Computed values

free-standing ZrO₂ slab (parent phase: monoclinic P21/c, orientation: (111), cation layers: 6), bare, 1 Al_Zr and 1 H_i per 49 Å² cell, dopant sites in the first subsurface cation layer | LDA on r²SCAN+rVV10 geometries (remark: the same calculation in r2SCAN+rVV10 missed its lab check) | segregation energy relative to the film center (negative = favorable) -0.414 eV per Al
vacuum-separated HfO₂ (111) slab containing 6 cation planes and constructed from the non-centrosymmetric orthorhombic structure (space group Pca2_1), polar axis c, with 1 × (OH⁻ added on the positive face and H⁺ added on the negative face), doped with 1 Al for Hf and 1 interstitial H per 45 Å² cell, dopants in the outermost cation layer at the polarization's negative face | r²SCAN on r²SCAN+rVV10 geometries (remark: the same calculation in r2SCAN+rVV10 missed its lab check; includes a lasting rearrangement of the host) | segregation energy relative to the film center (negative = favorable) -1.220 eV per Al